Ta9O21(PO4) (I-4) by derived from G0W0 from HSE06 → G0W0 correction to the HSE06 band gap 0.87 eV
Ti3Mo2Si3 (Amm2) by r2SCAN+DMFT at 600 K with a fixed double counting, paramagnetic → computed paramagnetic-phase band gap from dynamical mean-field theory 0.0 eV, correlation-induced mass enhancement calculated with DMFT 1.16, DMFT Sommerfeld coefficient per mole of formula units 18.4 mJ/(mol K²), largest instantaneous local magnetic moment along one axis from DMFT 1.76 μ_B, max. long-lived local moment mz (DMFT, PM phase) 0.18 μ_B
monoclinic PbBa2O3 (P2_1/c, No. 14) by HSE → magnetization M 0.00 Bohr magnetons per atom
orthorhombic Co7O12As2 (Imma, No. 74) by r2SCAN+U → enthalpy of formation -1.39 eV/atom
orthorhombic ordered Mg0.5Zn0.5O (Pna2_1, No. 33) by HSE → magnetization M 0.00 Bohr magnetons per atom
rhombohedral SiAsTe3 (R-3, No. 148) by r2SCAN+rVV10 → compression modulus 28 GPa
LiSn(PO4)(OH) (P-1) by r²SCAN → shear modulus 29 GPa, Young's modulus (Y) 76 GPa
monoclinic V3SrO8 (C2/m, No. 12) by r2SCAN+U → V/N 14.1 Å^3/atom